Computed values

Compound  Symmetry  Case  Functional  Remark  Result
AgAl2Te4  No. 111  -  DFT (LDA)  -  elastic constant C33 53.17 GPa; elastic constant C44 16.96 GPa; Poisson's ratio (Hill average) 0.341; longitudinal speed of sound in a polycrystal 3.226 km/s; transverse speed of sound in a polycrystal 1.585 km/s; elastic Debye temperature 170.5 K
La4VP2Se  No. 10  -  DFT (LDA)  not the ground state; doubtful: it includes the strain energy of another functional's geometry  formation energy -0.95 eV/atom
spinel CdGa2O4  No. 227  at 4 gigapascals  DFT-PBEsol  -  electron effective mass 0.20 m_e
Sn2Ge9Si5  No. 160  -  PET-OMat-S (machine-learned potential)  -  volume 24.1 Å³/atom